DFT results

Hf2ZrSnSe2S6 (space group Cm) | vdW-DF (remark: doubtful: it includes the strain energy of another functional's geometry) | formation energy -1.35 eV/atom
LiYSeTe (space group R3m) | rev-vdW-DF2 | formation energy -1.54 eV/atom
Cd3Hg3S2Se4 (space group P1) | optB88-vdW | formation energy -0.49 eV/atom
CaGaAlS4 (space group P4/nbm) | PET-MAD-S 1.6 (machine-learned potential) | formation energy -1.48 eV/atom
Y4GaAs5 (space group Imm2) | GGA-PBEsol | formation energy -0.76 eV/atom
VMoNbS6 (space group Cm) | r²SCAN+D3(BJ) | formation energy -1.14 eV/atom
Ba2RhVO6 (space group Fm-3m) | HSE | formation energy -2.29 eV/atom
Ca4PTe2Cl (space group I4/mmm) | r²SCAN | formation energy -1.89 eV/atom